## isolated ZnO(11-20) slab of 11 cation planes built from the P6_3mc wurtzite phase, clean slab
r²SCAN+rVV10 results
remark: not checked against measurements
projection of the mid-slab polar displacement onto its bulk direction, normalized by the bulk magnitude: 100 %
magnitude of the in-plane relative cation–anion displacement in the middle of the slab: 0.624 Å
magnitude of the out-of-plane cation–anion polar displacement at the film center: 0.000 Å

## unsupported (110) nanosheet comprising 16 cationic layers of orthorhombic Pca21-ZrO2, polar axis ∥ c, adsorbate-free
r²SCAN+rVV10 results
remark: not checked against measurements
projection of the mid-slab polar displacement onto its bulk direction, normalized by the bulk magnitude: 100 %
magnitude of the in-plane relative cation–anion displacement in the middle of the slab: 0.290 Å
magnitude of the out-of-plane cation–anion polar displacement at the film center: 0.000 Å

## a free-standing (0001) film of 2 cation layers cut from wurtzite (P63mc) AlN, 2×2 cell, with 3 × (F⁻ added on the positive face and H⁺ added on the negative face) per 33 Å² cell
r²SCAN+rVV10 results
remark: not checked against measurements
projection of the mid-slab polar displacement onto its bulk direction, normalized by the bulk magnitude: 103 %
magnitude of the in-plane relative cation–anion displacement in the middle of the slab: 0.011 Å
polar displacement Δz (cation minus anion) in the central layers of the slab, toward the positive surface: 0.603 Å

## a free-standing (010) film of 6 cation layers cut from polar orthorhombic (Pca21) Hf0.5Zr0.5O2, polar axis c, Hf and Zr in alternate planes, at -1.5% biaxial strain, bare
r²SCAN+rVV10 results
remark: not checked against measurements
projection of the mid-slab polar displacement onto its bulk direction, normalized by the bulk magnitude: 106 %
magnitude of the in-plane relative cation–anion displacement in the middle of the slab: 0.321 Å
magnitude of the out-of-plane cation–anion polar displacement at the film center: 0.000 Å

## a free-standing (10-10) film of 6 cation layers cut from wurtzite (P63mc) GaN, bare
r²SCAN+rVV10 results
remark: not checked against measurements
projection of the mid-slab polar displacement onto its bulk direction, normalized by the bulk magnitude: 101 %
magnitude of the in-plane relative cation–anion displacement in the middle of the slab: 0.644 Å
magnitude of the out-of-plane cation–anion polar displacement at the film center: 0.000 Å

## unsupported (010) nanosheet comprising 6 cationic layers of orthorhombic Pca21-HfO2, c is the polar axis, O adatoms bound as peroxide, 2 per 26 Å² on each surface
r²SCAN+rVV10 results
remark: not checked against measurements
projection of the mid-slab polar displacement onto its bulk direction, normalized by the bulk magnitude: 93 %
magnitude of the in-plane relative cation–anion displacement in the middle of the slab: 0.267 Å
magnitude of the out-of-plane cation–anion polar displacement at the film center: 0.004 Å